optB88-vdW on rev-vdW-DF2 geometries predicts that an ordered monolayer of the phosphonic acid C6H6F9O3P (R-PO(OH)2 → RPO3H* + ½ H2, R = 1H,1H,2H,2H-perfluorohexyl) on pristine (110) facet of Mo (areal density 2.38 nm⁻², 1-molecule supercell) (remark: not checked against measurements) has a SAM formation energy per molecule vs the unfunctionalized surface and gas-phase precursor (negative if exothermic) of -3.46 eV.

r²SCAN predicts that a Ga atom (bonded to 4 O; to 5 O without the defect; 2.50 Å from the defect) at an O vacancy (charge +2; the missing O was bonded to 2 In, 1 Ga and 1 Zn; nearest metals Zn at 2.0 Å, In at 2.3 Å, In at 2.4 Å, Ga at 2.5 Å and Ga at 2.7 Å) in amorphous 4:2:3 indium-gallium-zinc oxide (remark: not checked against measurements; a learned potential made the glass; without the cell's charged background, about 0.2 eV higher per unit of positive charge; with the core hole its sign may differ) has an initial-state chemical shift of the Ga 1s binding energy from its mean in the defect-free film of 0.41 eV and a Ga 1s binding energy shift without final-state effects, relative to the same atom in the absence of the defect of 0.09 eV.